Calculated properties

GFN1-xTB (tight binding) run on ordered Si0.5Ge0.125Sn0.375 [Cmm2], +4.5% biaxial strain in the (001) plane finished: E_strained − E_unstrained = 45.58 meV/atom, mean biaxial stress (tension positive) = 3.491 GPa
PET-OMAD-S (machine-learned potential) run on antiperovskite Sr3PbO [Pm-3m], -1% biaxial strain in the (110) plane finished: E_strained − E_unstrained = 1.791 meV/atom, mean biaxial stress (tension positive) = -1.091 GPa
PET-MAD-S 1.6+D3(BJ) (machine-learned potential) run on InGa2Al3Sb6 [P3m1], +1% biaxial strain in the (11-20) plane finished: E_strained − E_unstrained = 1.765 meV/atom, mean biaxial stress (tension positive) = 0.959 GPa
r2SCAN+rVV10 run on Pb3SnS4 [Amm2], -0.8% biaxial strain in the (001) plane finished: E_strained − E_unstrained = 1.378 meV/atom, mean biaxial stress (tension positive) = -1.109 GPa
rigid-ion Morse (force field) run on Zn2SiO4 (zinc silicate) [I-42m], +0.5% uniaxial strain along [001] finished: E_strained − E_unstrained = 0.029 meV/atom, axial stress under uniaxial loading (tensile positive) = 0.152 GPa
r2SCAN meta-GGA run on Be2SnSiAs4 [I-4], +1.6% biaxial strain in the (110) plane, other dimensions held finished: E_strained − E_unstrained = 6.041 meV/atom, mean biaxial stress (tension positive) = 2.834 GPa
r2SCAN meta-GGA run on triclinic magnesium pyrovanadate, -0.8% uniaxial strain along [100] finished: E_strained − E_unstrained = 0.262 meV/atom, axial stress under uniaxial loading (tensile positive) = -0.896 GPa
DFT (PBEsol) run on baddeleyite-type TaNO, +0.8% biaxial strain in the (010) plane finished: E_strained − E_unstrained = 2.130 meV/atom, mean biaxial stress (tension positive) = 4.016 GPa
r2SCAN meta-GGA run on RbCu2VS4 [Ama2], +2.25% shear strain between [100] and [010] finished: E_strained − E_unstrained = 0.192 meV/atom, shearing stress (τ) = 0.119 GPa
mBEEF run on LiAuH2 [R-3m], +3% uniaxial strain along [0001], other dimensions held finished: E_strained − E_unstrained = 1.435 meV/atom, axial stress under uniaxial loading (tensile positive) = 2.710 GPa
PET-OMat-S+D3(BJ) (machine-learned potential) run on InAlS3 [R3m], +0.75% biaxial strain in the (0001) plane finished: E_strained − E_unstrained = 0.843 meV/atom, mean biaxial stress (tension positive) = 0.869 GPa
r2SCAN meta-GGA run on ordered Si0.5Sn0.5 [P-6m2], +2% biaxial strain in the (0001) plane finished: E_strained − E_unstrained = 10.20 meV/atom, mean biaxial stress (tension positive) = 2.910 GPa
r2SCAN meta-GGA run on Be2Sn2PAs3 [C2], -1.5% biaxial strain in the (001) plane finished: E_strained − E_unstrained = 4.448 meV/atom, mean biaxial stress (tension positive) = -2.245 GPa
AM05 run on 4H-silicon carbide [P6_3mc], +3% biaxial strain in the (10-10) plane finished: E_strained − E_unstrained = 29.84 meV/atom, mean biaxial stress (tension positive) = 14.51 GPa
MACE-MPA-0 (machine-learned potential) run on vacancy-ordered double perovskite rubidium hexachlorostannate [Fm-3m], -1% uniaxial strain along [001] finished: E_strained − E_unstrained = 0.091 meV/atom, axial stress under uniaxial loading (tensile positive) = -0.092 GPa
PBEsol+D3(BJ) run on Mg2Zn2S3Te [R3m], -0.75% biaxial strain in the (0001) plane finished: E_strained − E_unstrained = 0.966 meV/atom, mean biaxial stress (tension positive) = -0.856 GPa
vdW-DF3-opt2 run on rock-salt indium monoselenide [Fm-3m], +2.25% biaxial strain in the (001) plane (remark: doubtful: the k-mesh, or the interpolation on it, may be too coarse) finished: E_strained − E_unstrained = 5.755 meV/atom, mean biaxial stress (tension positive) = 1.320 GPa
PET-MAD-S 1.6 (machine-learned potential) run on GaNbO4 (gallium niobate) [C2/m], +1.5% biaxial strain in the (010) plane finished: E_strained − E_unstrained = 4.742 meV/atom, mean biaxial stress (tension positive) = 3.952 GPa
r2SCAN meta-GGA run on K4InI3Br2 [C2/m], +3% uniaxial strain along [010] finished: E_strained − E_unstrained = 3.311 meV/atom, axial stress under uniaxial loading (tensile positive) = 0.806 GPa
r2SCAN meta-GGA run on Be2PN3 [Cmc2_1], +1.5% uniaxial strain along [001], other dimensions held finished: E_strained − E_unstrained = 3.134 meV/atom, axial stress under uniaxial loading (tensile positive) = 8.456 GPa
rMS-RPBEl run on zinc-blende gallium nitride, -1.6% biaxial strain in the (001) plane finished: E_strained − E_unstrained = 3.683 meV/atom, mean biaxial stress (tension positive) = -3.933 GPa
r2SCAN meta-GGA run on MgCd3SeTe3 [P3m1], -0.75% uniaxial strain along [11-20] finished: E_strained − E_unstrained = 0.227 meV/atom, axial stress under uniaxial loading (tensile positive) = -0.294 GPa
DFT (PBEsol) run on BeZnS2 [P-4m2], +3% biaxial strain in the (001) plane finished: E_strained − E_unstrained = 10.25 meV/atom, mean biaxial stress (tension positive) = 3.389 GPa
DFT-LDA run on AgBiOSe [P4/nmm], +3% biaxial strain in the (110) plane, other dimensions held finished: E_strained − E_unstrained = 18.69 meV/atom, mean biaxial stress (tension positive) = 5.030 GPa
GFN1-xTB (tight binding) run on Al3P2As [P3m1], +1.5% uniaxial strain along [1-100] finished: E_strained − E_unstrained = 1.387 meV/atom, axial stress under uniaxial loading (tensile positive) = 1.385 GPa
DFT-LDA run on CaO2 (calcium peroxide) [C2/c], +3% uniaxial strain along [010], other dimensions held finished: E_strained − E_unstrained = 5.894 meV/atom, axial stress under uniaxial loading (tensile positive) = 5.211 GPa
MS2 run on ordered Mg0.25Cd0.75S [P-43m], -1.6% biaxial strain in the (001) plane finished: E_strained − E_unstrained = 2.143 meV/atom, mean biaxial stress (tension positive) = -0.789 GPa
rVV10 run on AlSiTe3 [C2/m], +0.5% biaxial strain in the (001) plane finished: E_strained − E_unstrained = 0.514 meV/atom, mean biaxial stress (tension positive) = 0.541 GPa
PET-OMat-S (machine-learned potential) run on CdSiBi2 [I-42d], +2% uniaxial strain along [100], other dimensions held finished: E_strained − E_unstrained = 1.971 meV/atom, axial stress under uniaxial loading (tensile positive) = 0.894 GPa
PET-OMat-S (machine-learned potential) run on HfCuSi2 [P4/nmm], +1.2% biaxial strain in the (001) plane finished: E_strained − E_unstrained = 3.468 meV/atom, mean biaxial stress (tension positive) = 2.978 GPa
DFT (PBEsol) run on Ge (germanium) [P4_32_12], +3.38% shear strain between [110] and [001] finished: E_strained − E_unstrained = 3.591 meV/atom, shearing stress (τ) = 1.665 GPa
GFN1-xTB (tight binding) run on Pd [Fm-3m], +0.8% uniaxial strain along [111] finished: E_strained − E_unstrained = 0.124 meV/atom, axial stress under uniaxial loading (tensile positive) = 0.417 GPa